Computed values

## InSbS3 [Pnma], neutral Sb vacancy, Sb-rich
r²SCAN+rVV10 results
formation energy: 3.1 eV

## KCoP3O9 [P-6c2], neutral vacancy on the Co sublattice (V_Co), cobalt-rich environment
r²SCAN+U results
formation energy: 6.2 eV

## ordered TiGe0.75Si0.25 [P2_1/m], neutral vacancy on the Ge sublattice (V_Ge), in the germanium-rich limit, 2e position at fractional coordinates 0.84, 0.25, 0.03
r²SCAN results
formation energy: 2.2 eV

## TiV3N4 [Pm-3m], neutral vacancy on the vanadium sublattice (v_V), vanadium-rich environment
r²SCAN results
formation energy: 2.0 eV

## ZnPtF6 [R-3], neutral vacancy on the F sublattice (V_F), fluorine-rich environment
r²SCAN results
formation energy: 3.5 eV

## Ba2MgP2 [Cmc2_1], neutral vacancy on the P sublattice (V_P), lattice site 4a (0 0.45 0.81), μ_P at the P-rich limit
r²SCAN+rVV10 results
formation energy: 3.7 eV

## BaIr2In9 [P6/mmm], neutral vacancy on the Ba sublattice (V_Ba), barium-rich environment
r²SCAN results
formation energy: 2.3 eV

## B20 PdGa, neutral vacancy on the Pd sublattice (V_Pd), palladium-rich environment
r²SCAN results
formation energy: 1.7 eV

## BaGd2O4 [Pnma], neutral vacancy on the O sublattice (V_O), 4c site (0.38, 0.25, 0.52), under O-rich conditions
r²SCAN results
formation energy: 6.8 eV

## BaBi2Mo4O16 [C2/c], neutral vacancy on the Mo sublattice (V_Mo), at (0.0, 0.26, 0.85), Wyckoff 8f, μ_Mo at the Mo-rich limit
r²SCAN results
formation energy: 10.8 eV

## Tb6Er2YSc3 [C2/m], neutral vacancy on the Sc sublattice (V_Sc), Wyckoff position 4h (0, 0.17, 0.5), in the Sc-rich limit
r²SCAN results
remark: Another defect let the crystal relax to a form that is 16 meV per atom lower, so the crystal is unstable at 0 K, and these numbers are for the undistorted form
formation energy: 1.6 eV

## MAX-phase Nb2GaC, neutral vacancy on the Nb sublattice (V_Nb), niobium-rich environment
r²SCAN results
formation energy: 3.4 eV

## La3Rh7Zn2 [R-3m], neutral vacancy on the La sublattice (V_La), 6c site (0, 0, 0.14), under La-rich conditions
r²SCAN results
formation energy: 2.9 eV

## ordered GeSe0.875S0.125 [P-1], neutral vacancy on the S sublattice (V_S), sulfur-rich environment
r²SCAN+rVV10 results
formation energy: 2.5 eV

## YCuO3 [Pbcm], neutral vacancy on the Y sublattice (V_Y), yttrium-rich environment
r²SCAN results
formation energy: 14.6 eV

## Cu2Al3 [P-3m1], neutral vacancy on the Cu sublattice (V_Cu), copper-rich environment
r²SCAN results
formation energy: 0.7 eV